DFT results

At the HSE06 hybrid DFT level, SrCuPtGe2 in I-4m2 shows a computed band gap of 0.00 eV. According to HSE06 hybrid DFT, La6MoO12 in R-3 ((10-10) biaxial strain, ε_∥ = +1.5%, ε_⊥ = 0) has a computed band gap of 3.78 eV.